{"formula": "two-atom system of uncharged Cl and Xe in free space", "case": "lowest state found, impact parameter b = 0, vs. Ecm", "xc": "scalar-relativistic r2SCAN", "remark": "not checked against measurements", "distance of closest approach r0 at E = 1000 eV [Å]": 0.594, "distance of closest approach r0 at E = 3000 eV [Å]": 0.3995}
{"formula": "gas-phase dissociative ionization e⁻ + BCl2(dmae) → BCl2 + dmae⁺ (rearranged) + 2 e⁻", "case": "dmae: 2-dimethylaminoethoxo", "xc": "B2GP-PLYP-D3(BJ)//ωB97X-D3(BJ)", "remark": "not checked against measurements", "thermochemical threshold at 0 K [eV]": 11.13}
{"formula": "HfO₂:La (Pca2₁, 6.25% cation-site substitution, 1.56% of O sites vacant for charge balance)", "case": "no applied stress, Hf₃₀La₂O₆₃ quasirandom supercell (one configuration), homogeneous reversal via polar-spacer layer interchange", "xc": "r2SCAN", "remark": "not checked against measurements", "total energy change on polarization reversal with the dopant configuration frozen [meV per formula unit]": 28.2, "spontaneous polarisation along c, taken as half the switched charge [μC/cm2]": 44.5}
{"formula": "α-quartz SiO₂(0001) with a surface F density of 9.7 nm⁻²", "case": "etch step (*O)2SiF2 + HF(g) + NH3(g) → (*O)SiF3 + *OH + NH3(g) (HF breaking the Si-O back bond, with NH3 as the proton's relay), lateral cell size: 1.44 nm²", "xc": "r2SCAN+rVV10", "remark": "the saddle covers only a later part of the step; charges from the smooth valence density", "Bader charge on the reacting O in the TS [e]": -1.51, "Bader charge on the reacting Si in the TS [e]": 3.28, "Bader charge on the reacting F in the TS [e]": -0.84, "Bader charge on the reacting N in the TS [e]": -1.26}
{"formula": "N on O's site in amorphous In-Ga-Zn oxide (In:Ga:Zn = 5:1:3)", "case": "charge +1, as N bonded to an O, with O bonded to In at 2.23 Å, In at 2.27 Å, In at 2.56 Å, and N bonded to In at 2.15 Å, In at 2.16 Å", "xc": "r2SCAN", "remark": "a learned potential made the glass; in a larger cell the conduction band may take its electrons", "O–N bond distance [Å]": 1.535, "harmonic wavenumber of the highest localised defect vibration (host immobilised) [1/cm]": 662, "QTAIM charge of that O atom [e]": -0.89, "QTAIM charge of that N atom [e]": -0.79}
{"formula": "rearranged form of bare C54-TiSi2(001)", "case": "removal of one surface atom as Ti(g), in-plane supercell area: 1.57 nm2", "xc": "RPBE//r2SCAN+rVV10", "remark": "not checked against measurements; an upper bound", "energy of removal at the most favourable site found, using surface ligands where any are needed [eV]": 6.46}
{"formula": "c-elemental silicon", "case": "substitutional Al neighboring substitutional N, charge 0, C3v symmetry, atom: the defect's N, with 3 Si and 1 Al as neighbours", "xc": "RPBE at r2SCAN's lattice", "Einstein wavenumber ν̃_E in the stiffest direction with the remaining atoms held fixed (supercell of 64 sites, one k-point) [1/cm]": 439}
{"formula": "single Rh adatom on the Rh(100) surface", "xc": "r2SCAN+rVV10", "remark": "this method missed its lab check on barriers; the program warned about an electronic state", "activation energy for adatom hopping along the easiest direction [eV]": 0.937, "exchange diffusion barrier with a surface atom [eV]": 1.143}
{"formula": "reaction AlH(acac)* → Al(acac)* + H* on Mo(110)", "case": "acac: acetylacetonate", "xc": "optB88-vdW//rev-vdW-DF2", "remark": "the same calculation in rev-vdW-DF2 missed its lab check; no saddle, as the path falls straight to the products", "E_max(proposed path) − E(adsorbed reactant) [eV]": 0.18}
{"formula": "reaction RuO(EtCp)* → RuO* + (EtCp)* on Ru(0001)", "xc": "harmonic transition-state theory on r2SCAN+rVV10//rev-vdW-DF2", "remark": "the same calculation in rev-vdW-DF2 missed its lab check on barriers; DFT didn't follow the whole path", "base-10 logarithm of the forward reaction rate constant in s⁻¹ at 200 °C": 1.1, "base-10 logarithm of the forward reaction rate constant in s⁻¹ at 300 °C": 3.1, "base-10 logarithm of the forward reaction rate constant in s⁻¹ at 400 °C": 4.4, "common logarithm of the rate constant of the back reaction in s⁻¹ per site, at 300 °C and unit coverages": 1.2}
{"formula": "gas-phase reaction GaH2(NHMe) → GaH2 + NHMe", "xc": "a collision-limit estimate on CCSD(T)//PBE0-D3(BJ)", "remark": "not checked against measurements", "log10(k∞,max/s⁻¹) at 200 °C": -22.3, "log10(k∞,max/s⁻¹) at 300 °C": -15.2, "log10(k∞,max/s⁻¹) at 400 °C": -10.3}
{"formula": "gaseous NiMe", "case": "name: methylnickel", "xc": "r2SCAN-D4//ωB97X-D3(BJ)", "remark": "not checked against measurements; a ground state's spin is unsure", "adiabatic electron affinity (AEA) [eV]": 0.59, "first VDE of the corresponding monoanion [eV]": 0.65}
{"formula": "SrPb3", "sg": "Pm-3m", "case": "r2SCAN structure", "xc": "r2SCAN", "remark": "the lattice has imaginary phonons at 295 K in one or more functionals", "Fermi velocity averaged over the Fermi surface [×10⁵ m/s]": 9.70}
{"formula": "loss of Br⁻ from SiF₂Br on gas-phase electron attachment to leave neutral SiF₂", "xc": "ωB97M-V//ωB97X-D3(BJ)", "remark": "not checked against measurements", "thermochemical threshold at 0 K [eV]": -1.54}
{"formula": "α-Al2O3", "sg": "R-3c", "case": "vacancy of Al next to interstitial H, charge -2, atom: Al with 6 O at 1.84 to 1.98 Å, 2.5 Å from the defect", "xc": "r2SCAN ΔSCF", "remark": "such values missed their lab check, which had only other elements", "ΔBE(Al 2p) vs. defect-free bulk [eV]": -1.42, "Al 2p initial-state CLS vs. defect-free bulk [eV]": -1.46, "screening contribution to the Al 2p binding-energy shift with respect to the pristine crystal [eV]": 0.04}
{"formula": "gas-phase reaction HfCl(OH)3 → HfCl(OH)2 + OH", "xc": "a collision-limit estimate on PBE0-D3(BJ)", "remark": "not checked against measurements", "log10(k∞,max/s⁻¹) at 200 °C": -40.6, "log10(k∞,max/s⁻¹) at 300 °C": -30.6, "log10(k∞,max/s⁻¹) at 400 °C": -23.5}
{"formula": "wurtzite AlN:In with 25% cation substitution and In columns running along the c axis", "case": "relaxed lattice, Al₃₆In₁₂N₄₈ simulation cell", "xc": "LDA", "remark": "the same calculation in r2SCAN+rVV10 missed its lab check", "ion-clamped dielectric constant perpendicular to c": 5.11, "εzz^∞ (z ∥ c)": 5.33}
{"formula": "gaseous Nb(CH3O)Br4", "xc": "ωB97X-D3(BJ)", "magnitude of the dipole moment [D]": 4.20}
{"formula": "amorphous In-Zn-O with In:Zn = 1:1", "case": "O atom (bonded to 1 In and 2 Zn; 2.93 Å from the defect) at an O vacancy holding one H (charge -1; as H on metal; the missing O was bonded to 2 In and 1 Zn; nearest metals In at 1.9 Å, Zn at 2.1 Å, In at 2.2 Å, In at 3.2 Å and Zn at 3.6 Å)", "xc": "LAK on r2SCAN geometries", "remark": "such values missed their lab check; a learned potential made the glass; the structure isn't a minimum in HSE06; it may ionize in a larger cell; metals trap two of the electrons, and in HSE06 such forms are almost never as stable as charge +1", "C_Q (e²qQ/h) of ¹⁷O [MHz]": 3.94}
{"formula": "gas-phase dissociative ionization e⁻ + Te(SiMe3) → Te + SiMe3⁺ + 2 e⁻", "xc": "CCSD(T)//ωB97X-D3(BJ)", "remark": "not checked against measurements", "thermochemical threshold at 0 K [eV]": 9.10}
{"formula": "gaseous Rh(iPr-amd)(CO)2", "case": "name: dicarbonyl(N,N'-diisopropylacetamidinato)rhodium", "xc": "binary-encounter-Bethe (BEB) theory on Hartree-Fock orbitals with an ωB97M-V threshold", "remark": "not checked against measurements; Hartree-Fock's electronic state may differ from DFT's", "8 eV total electron ionisation (EI) cross-section [Å²]": 0.118, "10 eV total electron ionisation (EI) cross-section [Å²]": 0.561, "12 eV total electron ionisation (EI) cross-section [Å²]": 1.36, "15 eV total electron ionisation (EI) cross-section [Å²]": 3.80, "20 eV total electron ionisation (EI) cross-section [Å²]": 10.3, "30 eV total electron ionisation (EI) cross-section [Å²]": 21.1}
{"formula": "fragmentation of surface-bound CCN into surface-bound CN and a carbon adatom on the silicon-terminated (011) face of MnP-type RhSi (axes chosen so that b < a < c)", "xc": "rev-vdW-DF2", "remark": "not checked against measurements", "ΔE_rxn (species adsorbed separately) [eV]": 0.69}
{"formula": "clean MgO(100)", "case": "etch step HBr(g) → Br (on 1 Mg) + H (on 1 O) (HBr splitting its H-Br bond, starting over Mg and O), in-plane supercell area: 1.41 nm2", "xc": "rev-vdW-DF2//r2SCAN+rVV10", "remark": "not checked against measurements", "reaction energy from the separated reactants to the product [eV]": -1.27}
{"formula": "dissociative attachment process e + Hf(O)H → H + HfO⁻ in the gas phase", "xc": "ωB97M-V//ωB97X-D3(BJ)", "remark": "not checked against measurements", "thermochemical threshold at 0 K [eV]": 1.64}
{"formula": "gas-phase reaction HfH → Hf + H", "xc": "a collision-limit estimate on ωB97M-V//PBE0-D3(BJ)", "remark": "not checked against measurements; spin-orbit coupling is treated only roughly", "log10(k∞,max/s⁻¹) at 200 °C": -11.9, "log10(k∞,max/s⁻¹) at 300 °C": -7.2, "log10(k∞,max/s⁻¹) at 400 °C": -3.9}
{"formula": "the gas-phase dissociation AlCl2(OEt) → AlCl(OEt) + Cl", "xc": "B2GP-PLYP-D3(BJ)//ωB97X-D3(BJ)", "remark": "not checked against measurements", "BDE at 0 K [eV]": 4.97}
{"formula": "amorphous indium gallium zinc oxide with an atomic ratio of In:Ga:Zn = 3:1:2", "case": "O atom (bonded to 2 In and 2 Ga at 1.86 to 2.34 Å), quenched structure 5, no defects", "xc": "r2SCAN with semicore states", "remark": "such values missed their lab check; a learned potential made the glass", "C_Q (e²qQ/h) of ¹⁷O [MHz]": 3.45}
{"formula": "CH₃NCH* fragmentation step giving CH₃N* + CH* on an W(110) slab", "xc": "rev-vdW-DF2", "remark": "not checked against measurements", "ΔE_rxn (species adsorbed separately) [eV]": -1.26}
{"formula": "atomic O adsorbed on aminated monoclinic HfO2(001), with 3.8 bridging NH2 and 3.8 bridging OH per nm²", "case": "coverage 0.95 per nm², reacted: NOH2 (with NH2 from the surface, on Hf)", "xc": "HSE06-D3//r2SCAN+rVV10", "remark": "not checked against measurements; the surface is metastable, as it has a lower form; other products may be lower", "energy change on reactive adsorption of the gas-phase molecule (negative if exothermic) [eV]": -3.28}
{"formula": "ordinary C–C bond in the vicinity of the interface of SiO₂ with the polar surfaces of 4H-SiC (model 4)", "case": "1.1 Å into the 4H-SiC from interface 1, the Si face, (0001), of 4H-SiC against SiO2, total charge 0, reaction: C-C + NH3 → C-NH2 + H-C", "xc": "HISS + transition-state theory with a kT/h prefactor", "remark": "one path at one site in one model; not checked against measurements", "base-10 logarithm of the zero-point-corrected forward rate in s⁻¹ at 125 °C": -30.2, "base-10 logarithm of the zero-point-corrected forward rate in s⁻¹ at 400 °C": -12.4, "log10 of the ZPE-corrected reverse rate constant in s⁻¹ at 125 °C": -16.7, "log10 of the ZPE-corrected reverse rate constant in s⁻¹ at 400 °C": -4.3}
{"formula": "gaseous Hf(SiMe3)Cl3", "case": "name: trichloro(trimethylsilyl)hafnium", "xc": "ωB97M-V//ωB97X-D3(BJ)", "energy of the relaxed cation relative to the cation at the neutral geometry [eV]": -0.67, "anion energy change on optimisation from the neutral molecule's geometry [eV]": -0.44}
{"formula": "indium-doped wurtzite Al₀.₆₇Sc₀.₃₃N (8.33% of cation sites)", "case": "σ = 0, single SQS configuration, Al₂₈Sc₁₆In₄N₄₈", "xc": "HSE06", "remark": "the same calculation in r2SCAN+rVV10 missed its lab check", "ion-clamped dielectric constant perpendicular to c": 4.88, "εzz^∞ (z ∥ c)": 5.11}